DFT results

When orthorhombic CuHgITe [Pmc2₁] is calculated with r2SCAN+rVV10, the calculated Eg (direct) is 1.07 eV.
When trigonal C₃Ta₅W [P31m] is calculated with PBE, the average volume per atom is 14 Å³/atom.
We ran r²SCAN on trigonal Ag₁₅Co₂O₃ [P3̄m1] and found that its magnetic moment is 0.0 μB/atom.
When Eu2RuRhSi2 [P-4m2] is calculated with r2SCAN+U, the valence energy difference E(3+) − E(2+) is 0.52 eV per ion and the volume contraction on going from the divalent to the trivalent state is 9.0 %.
When monoclinic zinc imide (ZnNH) [C2] is calculated with a learned potential, on a structure that the potential relaxed and DFT didn't, the MLIP-relaxed volume (no DFT relaxation) is 9.02 Å³/atom, the E_f (MLIP energy and geometry, not DFT-relaxed) is -0.145 eV atom⁻¹ and the ML-potential decomposition energy (negative if stable, structure relaxed by the potential and not by DFT) is 4 meV/atom.
We ran r2SCANh on orthorhombic lutetium tantalate (LuTaO₄) [P2₁2₁2] and found that its calculated Eg (direct) is 4.57 eV, its theoretical density is 9.32 g/cm³ and its E_hull (compound itself excluded from the hull) is 92 meV/atom. Experimentally, LuTaO4 (phase not stated) has a density of 9.75 g/cm³.
When rhombohedral AuBa₂N [R3̄m] (start: r²SCAN) is calculated with G0W0 from r2SCAN, the minimum direct G0W0 band gap (r2SCAN starting point) is 0.99 eV and the difference between the direct and fundamental band gaps (G0W0 from r2SCAN) is 0.04 eV.
We ran r2SCAN+rVV10 on monoclinic CaP₂PbSe₆ [Pc] and found that its theoretical density is 5.12 g/cm³ and its cohesion energy is 3.60 eV atom⁻¹.